First-principles data

When the splitting of surface-bound HCOOH into surface-bound COOH and H on the ruthenium (0001) surface already carrying 1.9 cyclopentadienyl ligands per square nanometer (periodic surface cell of 1.59 square nanometres) is calculated with rev-vdW-DF2 (remark: this method missed its lab check on clean surfaces' barriers), the Ea from the adsorbed reactant is 0.17 eV and the reverse barrier referenced to the products adsorbed separately is 1.06 eV.